Simulation summary

harmonic transition-state theory on r2SCAN+rVV10//rev-vdW-DF2 predicts that the dissociation of CH₃OH* into CH₂OH* and H* on Si-terminated hexagonal MoSi₂(10-11) (remark: the same calculation in rev-vdW-DF2 missed its lab check on barriers; the surface itself rearranges) has a 300 °C reverse rate constant per site at unit coverages, log10(k/s⁻¹) of -2.3.
harmonic transition-state theory on r2SCAN+rVV10//rev-vdW-DF2 predicts that the surface reaction MoOI₃_ads → MoOI₂_ads + I_ads on Mo(110) with 14.3 × 10¹⁴ cm⁻² of preadsorbed Si (1.12 nm² cell) (remark: the same calculation in rev-vdW-DF2 missed its lab check on clean surfaces' barriers; the surface itself rearranges) has a 300 °C reverse rate constant per site at unit coverages, log10(k/s⁻¹) of 6.8.
harmonic transition-state theory on r2SCAN+rVV10//rev-vdW-DF2 predicts that H transfer from HCOOH* to hfac* to form Hhfac* and HCOO* on the Rh(111) surface (Hhfac: hexafluoroacetylacetone (enol), hfac: hexafluoroacetylacetonate) (remark: the same calculation in rev-vdW-DF2 missed its lab check on barriers; the slab's lower magnetic state isn't used) has a 300 °C reverse rate constant per site at unit coverages, log10(k/s⁻¹) of 8.7.
harmonic transition-state theory on r2SCAN+rVV10//rev-vdW-DF2 gives the reaction Ru(acac)* + O* → Ru* + CH3C(O)2CHC(CH3)O* on Ru(10-11) (acac: acetylacetonate) (remark: the same calculation in rev-vdW-DF2 missed its lab check on barriers; the saddle is only one stage's, and another may be higher; the barrier may be too low, as DFT didn't follow the whole path; DFT didn't follow the whole path; the saddle is mainly another motion than the bond's breaking) a 300 °C reverse rate constant per site at unit coverages, log10(k/s⁻¹) of 2.0.